Computed values

Compound  Case  Theory  Remark  Result
a parallel bilayer of ZrS2 on GaSe in AbbA CaB stacking  sites lettered from the bottom, anions in capitals, strained to a common lattice  rev-vdW-DF2  not checked against measurements; sensitive to the choice of valence shells  energy measured from the AbbA BcA stacking sequence 14.96 meV per unit cell; vdW gap d_vdW (atomic plane to atomic plane) 3.143 Å
a parallel bilayer of SnSe2 on GaSe with its upper layer shifted 5/6 of the cell's long diagonal from AbbA AbC stacking  sites lettered from the bottom, anions in capitals, strained to a common lattice, AbbA BcA is at 1/3  r2SCAN+rVV10  not checked against measurements  energy measured from the AbbA BcA stacking sequence 46.63 meV per unit cell; vdW gap d_vdW (atomic plane to atomic plane) 3.628 Å; Δφ (electrostatic potential in vacuum, above minus below) -36.1 mV
a parallel bilayer of PtSe2 on GaSe with its upper layer shifted 1/6 of the cell's long diagonal from AbbA AbC stacking  sites lettered from the bottom, anions in capitals, strained to a common lattice, AbbA BcA is at 1/3  r2SCAN+rVV10  not checked against measurements  energy measured from the AbbA BcA stacking sequence 49.75 meV per unit cell; vdW gap d_vdW (atomic plane to atomic plane) 3.597 Å; Δφ (electrostatic potential in vacuum, above minus below) -111.2 mV